DFT results

Within PBEsol on HSE06 geometries, interstitial N in InGaZnO4 (P2/m) (Ga and Zn ordered in rows, charge +1, spin 1, about Cs symmetry) (remark: such values missed their lab check; this charge is never the stable one; not corrected for spin contamination; values under 150 MHz may be the supercell's) is found to have a spin-spin contribution to the zero-field splitting D of 26892 MHz and a magnitude of the zero-field splitting parameter E (spin-spin contribution only) of 88 MHz.
N on C's site next to a vacancy of C in C (Fd-3m) (charge -1, spin 1, about C3v symmetry) was studied in PBEsol on HSE06 geometries (remark: such values missed their lab check; not corrected for spin contamination), where its spin-spin contribution to the zero-field splitting D equals 3137 MHz and its magnitude of the zero-field splitting parameter E (spin-spin contribution only) equals 0.00 MHz.
N at the O position in magnesium monoxide (MgO) (charge +1, spin 1, about D3d symmetry) was studied in DD-PBE0 on HSE06 geometries (remark: such values missed their lab check; not corrected for spin contamination), where its spin-spin contribution to the zero-field splitting D equals 40252 MHz and its magnitude of the zero-field splitting parameter E (spin-spin contribution only) equals 0.00 MHz.
Ga on Si's site next to N on O's site in α-quartz SiO2 (P3221) (charge 0, spin 1, about C1 symmetry) was studied in DD-PBE0 on HSE06 geometries (remark: such values missed their lab check; not corrected for spin contamination; values under 150 MHz may be the supercell's), where its spin-spin contribution to the zero-field splitting D equals 53087 MHz and its magnitude of the zero-field splitting parameter E (spin-spin contribution only) equals 81 MHz.